crystal; case; theory; remark; result
reaction Si(CH3)2(N(C(CH3)(NCH3))(CH3))* → Me-amd* + Si(CH3)2* on Ir(111); Me-amd: N,N'-dimethylacetamidinate; r2SCAN+rVV10//rev-vdW-DF2; the same calculation in rev-vdW-DF2 missed its lab check; activation barrier from the adsorbed reactant 0.32 eV
elementary step Al(N(CH3)2)Cl* → Cl* + Al(N(CH3)2)* on the Al/Ni termination of NiAl(110); -; rev-vdW-DF2; this method missed its lab check; activation barrier from the adsorbed reactant 1.00 eV
the reaction CH3CH2CH3* → CH3CH2CH2* + H* on Co(0001); -; optB88-vdW//rev-vdW-DF2; the same calculation in rev-vdW-DF2 missed its lab check; "activation barrier from the adsorbed reactant 0.95 eV; energy of the transition state relative to the gas-phase reactant 0.53 eV"
the reaction CCCC* → CCC* + C* on Ru/Si-terminated CsCl-type RuSi(110); -; r2SCAN+rVV10//rev-vdW-DF2; "the same calculation in rev-vdW-DF2 missed its lab check; the surface itself rearranges"; activation barrier from the adsorbed reactant 1.58 eV
the reaction cyclo[CH2CH2CH2CH2CH2CH2]* → cyclo[CH2CH2CH2CH2CH2CH]* + H* on Al-terminated RuAl(100); -; r2SCAN+rVV10//rev-vdW-DF2; the same calculation in rev-vdW-DF2 missed its lab check; "activation barrier from the adsorbed reactant 1.42 eV; energy of the transition state relative to the gas-phase reactant 0.99 eV"
reaction Ti(N(CH3)2)2* → Ti(N(CH3)2)* + N(CH3)2* on N/Ti-terminated TiN(100); -; rev-vdW-DF2; this method missed its lab check; activation barrier from the adsorbed reactant 2.10 eV
reaction AlH2(iPr-amd)* → AlH(iPr-amd)* + H* on Al/Co-terminated CoAl(110); iPr-amd: N,N'-diisopropylacetamidinate; r2SCAN+rVV10//rev-vdW-DF2; "the same calculation in rev-vdW-DF2 missed its lab check; the slab's lower magnetic state isn't used"; "activation barrier from the adsorbed reactant 0.06 eV; energy of the transition state relative to the gas-phase reactant -4.40 eV"
reaction Mo((CH3)3CN)(N(CH3)2)* → Mo((CH3)3CN)* + N(CH3)2* on Mo(321); -; RPBE//rev-vdW-DF2; a ligand is bound by another atom than usual; activation barrier from the adsorbed reactant 0.92 eV
CH3C(CH)CH2(a) → CH2C(CH)CH2(a) + H(a) on IrAl(110)-Al/Ir; -; RPBE//rev-vdW-DF2; -; activation barrier from the adsorbed reactant 1.07 eV
cyclo[CH(SiCl2)CHCHCHCH]* → cyclo[CH(SiCl)CHCHCHCH]* + Cl* on the Si-terminated (110) surface of Mo3Si; -; optB88-vdW//rev-vdW-DF2; the same calculation in rev-vdW-DF2 missed its lab check; activation barrier from the adsorbed reactant 0.52 eV
CH3C(C)CH* dissociation to CH3C(C)C* + H* at the (10-15) surface of ruthenium; -; rev-vdW-DF2; this method missed its lab check; activation barrier from the adsorbed reactant 1.25 eV
MoO2Cl* dissociation to MoOCl* and O* on the Mo/N termination of β-Mo2N(001); -; optB88-vdW//rev-vdW-DF2; the same calculation in rev-vdW-DF2 missed its lab check; activation barrier from the adsorbed reactant 0.94 eV